First-principles data

transition-state theory on RPBE//r2SCAN+rVV10 predicts that the etch step (*O)SiF3 + HCl(g) → *OH + SiClF3(g) (HCl breaking the last Si-O back bond; once the site has reacted with 1 HF) on α-quartz SiO2(0001) at a coverage of 9.7 F nm⁻² (1.44 nm² supercell) (remark: r2SCAN+rVV10 missed its lab check on barriers; a higher saddle may lie on the way) has a log10 of the forward rate per vacant site (s⁻¹) from the gas at a reactant partial pressure of 1 Torr and 25 °C of -34.9, a log10 of the forward rate per vacant site (s⁻¹) from the gas at a reactant partial pressure of 1 Torr and 250 °C of -19.2 and a log10 of the forward rate per vacant site (s⁻¹) from the gas at a reactant partial pressure of 1 Torr and 600 °C of -10.7. transition-state theory on HSE06-D3(BJ)//r2SCAN+rVV10 with a CCSD(T) cluster correction predicts that the etch step (*Si)3Si• + SF6(g) → (*Si)3SiF + SF5(g) (the dangling bond taking F from SF6) on (111) surface of silicon with one F atop every top-layer Si atom (surface unit cell of 1.15 nm²) (remark: this method missed its lab check on barriers; semilocal DFT tends to lower or remove radicals' barriers) has a base-10 logarithm of the forward rate per unoccupied site in s⁻¹, from the gas at 1 Torr, 25 °C of -10.4, a base-10 logarithm of the forward rate per unoccupied site in s⁻¹, from the gas at 1 Torr, 250 °C of -4.4, a base-10 logarithm of the forward rate per unoccupied site in s⁻¹, from the gas at 1 Torr, 600 °C of -0.9, a log10 k_ads→TS (s⁻¹) at 25 °C, adsorbed state as reactant of -2.3 and a log10 k_ads→TS (s⁻¹) at 250 °C, adsorbed state as reactant of 4.4. transition-state theory on rev-vdW-DF2//r2SCAN+rVV10 predicts that the reaction Si2H6(g) → SiH3* + SiH3* (dissociative adsorption; SiH3 goes to the Si atom and SiH3 to the Ge atom) at the two atoms of one dimer (bare Si and bare Ge) on otherwise H-covered Si(001)-2×1 (2.36 nm² cell) (remark: r2SCAN+rVV10 missed its lab check on barriers) has a log10 of the rate in s⁻¹ per unoccupied site for gas-phase reactant at 1 Torr crossing the barrier at 400 °C of -0.6, a log10 of the rate in s⁻¹ per unoccupied site for gas-phase reactant at 1 Torr crossing the barrier at 600 °C of -0.1, a log10 of the rate in s⁻¹ per unoccupied site for gas-phase reactant at 1 Torr crossing the barrier at 800 °C of 0.3, a log10 of the rate in s⁻¹ per unoccupied site for gas-phase reactant at 1 Torr crossing the barrier at 1000 °C of 0.6, a log10 k_ads→TS (k in s⁻¹) at 400 °C of 6.6 and a log10 k_ads→TS (k in s⁻¹) at 600 °C of 7.9.